r²SCAN gives TcCa2LiN4 (#31) a V/N of 15 Å³ per atom. r²SCAN predicts that Ba3LaNb3O12 (R3m) has a V/N of 14 Å³ per atom. r²SCAN predicts that Cr3NiRh12 (P4/mmm) has a V/N of 13 Å³ per atom. r²SCAN gives Sn4InPd3La2 (#115) a V/N of 24 Å³ per atom.